r2SCAN+D4 run on Mg4CdZnS6 (P2/m), at 2 GPa finished: hole mass (harmonic mean over directions) = 0.766 m_e
DFT-PBEsol run on Mg2SiGeO6 (P1), +1.5% uniaxial strain along [001], other dimensions held (remark: doubtful: it relaxed to a cell whose proportions differ from the given one's by over 8%) finished: hole mass (harmonic mean over directions) = 1.438 m_e, energy relative to the unstrained cell = 1.274 meV/atom, uniaxial stress, positive in tension = 2.944 GPa
DFT-r2SCAN run on Al6BAs7 (R3m), +1.5% biaxial strain in the (0001) plane finished: hole mass (harmonic mean over directions) = 0.210 m_e, energy relative to the unstrained cell = 5.149 meV/atom, mean in-plane stress, positive in tension = 2.476 GPa
PBEsol+D3 run on 3R-copper indium oxide (remark: doubtful: the gap is so narrow that the bands may be inverted) finished: hole mass (harmonic mean over directions) = 3.275 m_e